Computed values

Calculations on a Cl atom (in Cl3W; bonded to W; one of 3 alike) of the adsorbed product of the step WCl4* → WCl3* + Cl* (earlier: WCl5 dissociates at its bond to Cl) on adsorbate-free Cu(111) (surface coverage 1.14 nm⁻²) with PBEsol ΔSCF on r2SCAN+rVV10 geometries (remark: not checked against measurements; the product may have lower forms) yield a BE(Cl 2p3/2) + Φ(adsorbate-free surface) − BE(Cl 2p3/2, Cl bonded to H in HCl gas) of -3.67 eV.

With PBEsol ΔSCF on r2SCAN+rVV10 geometries, we obtain for a Cl atom (in Cl3Ta; bonded to Ta) of reacted TaCl5 (split into Cl3Ta (on Co and Si), Cl (on Si) and Cl (on Co and Si)) on adsorbate-free CoSi2(111) cut to expose an intact Si-Co-Si sandwich layer (surface coverage 0.91 nm⁻²) (remark: not checked against measurements; other products may be lower) a ΔEB(Cl 2p3/2) + Φ(adsorbate-free surface), relative to the average over 5 Cl bonded to Ta in gaseous TaCl5 of -2.66 eV.

With HSE06 ΔSCF on r2SCAN+rVV10 geometries, we obtain for a Cl atom (in ClOV; bonded to V) of the adsorbed product of the step O-H* + O-VOCl2* → (O)2VOCl* + HCl (earlier: VOCl3 binds at O-H and loses Cl as HCl) on amorphous SiO2 with 4.1 OH groups/nm² (surface coverage 0.69 nm⁻²) (remark: not checked against measurements; one small patch, and a learned potential made the glass; the surface is metastable, as it has a lower form; the product may have lower forms) a Cl 2p3/2 binding energy shift relative to Cl bonded to V in gas-phase VOCl3 of -0.65 eV.

With PBEsol ΔSCF on r2SCAN+rVV10 geometries, we obtain for a Cl atom (in Cl2HSi; bonded to Si) of reacted SiHCl3 (split into Cl2HSi (on Al) and Cl (on Al)) on adsorbate-free Al(111) (surface coverage 0.91 nm⁻²) (remark: not checked against measurements; other products may be lower) a BE(Cl 2p3/2) + Φ(adsorbate-free surface) − BE(Cl 2p3/2, Cl bonded to Si in SiHCl3 gas) of -3.18 eV.

With HSE06 ΔSCF on r2SCAN+rVV10 geometries, we obtain for a Cl atom (bonded to Hf of the surface; accepting an H bond from N, accepting an H bond from O) of reacted HCl (split into Cl (on Hf) and H (on O)) on amine-functionalized monoclinic HfO2(001) bearing 3.8 bridging NH2 and 3.8 bridging OH groups per square nanometer (surface coverage 0.95 nm⁻²) (remark: not checked against measurements; the surface is metastable, as it has a lower form; other products may be lower) a Cl 2p3/2 binding energy shift relative to Cl bonded to H in gas-phase HCl of -5.13 eV.

Calculations on a Cl atom (in Cl4Ta; bonded to Ta, and to Ga of the surface; Cl-Ta 2.40 Å, Cl-surface Ga 2.36 Å; one of 2 alike) of reacted TaCl5 (split into Cl4Ta (on Ga and O) and Cl (on Ga)) on clean β-Ga2O3(010) surface (surface coverage 0.73 nm⁻²) with r2SCAN ΔSCF on r2SCAN+rVV10 geometries (remark: not checked against measurements; the surface is metastable, as it has a lower form; other products may be lower) yield a Cl 2p3/2 core-electron binding-energy shift relative to molecular TaCl5 in the gas phase, Cl bound to Ta, mean over 5 atoms of -0.46 eV, an initial-state effect on the chlorine 2p3/2 binding-energy shift with respect to Cl bound to Ta in gas-phase TaCl5, an average over 5 such atoms of 0.58 eV and a chlorine 2p3/2 shift, final-state (screening) part, relative to Cl bonded to Ta in gaseous TaCl5, averaged over 5 such atoms of -1.04 eV.

Calculations on a Cl atom (in Cl3W; bonded to W, and to Ir of the surface; one of 2 alike) of the adsorbed product of the step WCl4* → WCl3* + Cl* (earlier: WCl5 dissociates at its bond to Cl) on bare Ir(111) (coverage 0.98 per nm²) with PBEsol ΔSCF on r2SCAN+rVV10 geometries (remark: not checked against measurements; the product may have lower forms) yield a BE(Cl 2p3/2) + Φ(adsorbate-free surface) − BE(Cl 2p3/2, Cl bonded to H in HCl gas) of -2.89 eV.

With PBEsol ΔSCF on r2SCAN+rVV10 geometries, we obtain for a Cl atom (in Cl2Nb; bonded to Nb; one of 2 alike) of reacted NbCl5 (split into Cl2Nb (on Si) and 3 × Cl (on Si)) on bare Si(100), with buckled dimers (p(2×2)) (coverage 0.85 per nm²) (remark: not checked against measurements; other products may be lower; less sure, as electrons probably drifted into a level that the hole pulls down) a Cl 2p3/2 core-electron binding-energy shift relative to molecular NbCl5 in the gas phase, Cl bound to Nb, mean over 5 atoms of -2.06 eV.

With r2SCAN ΔSCF on r2SCAN+rVV10 geometries, we obtain for a Cl atom (in ClFH; bonded to H and F) of reacted ClF3 (split into ClF (on H) and 2 × F (on Ge)) on dimerized Ge(100) (2×1) with a monolayer of H, one on each dimer atom (surface coverage 0.78 nm⁻²) (remark: not checked against measurements; other products may be lower; less sure, as electrons probably drifted into a level that the hole pulls down) an EB(Cl 2p3/2) − EB(Cl 2p3/2 of Cl bonded to 3 F in gas-phase ClF3) of -9.00 eV and a screening contribution to the Cl 2p3/2 binding energy shift with respect to Cl bound to 3 F atoms in gaseous ClF3 of -3.48 eV.

With RPBE ΔSCF on r2SCAN+rVV10 geometries, we obtain for a Cl atom (in Cl3Mo; bonded to Mo) of reacted MoCl5 (split into Cl3Mo (on Si and Ti) and 2 × Cl (on Ti)) on bare, unpassivated (001) surface of the C54 polymorph of TiSi2 (surface coverage 0.64 nm⁻²) (remark: not checked against measurements; the thin slab distorts; the surface is metastable, as it has a lower form; may be in another magnetic state; other products may be lower) a BE(Cl 2p3/2) + Φ(adsorbate-free surface) − BE(Cl 2p3/2, Cl bonded to H in HCl gas) of -6.32 eV.

With r2SCAN ΔSCF on r2SCAN+rVV10 geometries, we obtain for a Cl atom (bonded to Ta, and to In of the surface) of intact adsorbed TaCl5 on amorphous InGaZnO4 with 6.9 OH groups/nm² (surface coverage 0.86 nm⁻²) (remark: not checked against measurements; one small patch, and a learned potential made the glass; the surface is metastable, as it has a lower form; at best metastable, as a reacted form is lower; a bond of the surface opens) a Cl 2p3/2 core-electron binding-energy shift relative to molecular TaCl5 in the gas phase, Cl bound to Ta, mean over 5 atoms of -2.27 eV, an initial-state effect on the chlorine 2p3/2 binding-energy shift with respect to Cl bound to Ta in gas-phase TaCl5, an average over 5 such atoms of -1.27 eV and a chlorine 2p3/2 shift, final-state (screening) part, relative to Cl bonded to Ta in gaseous TaCl5, averaged over 5 such atoms of -1.00 eV.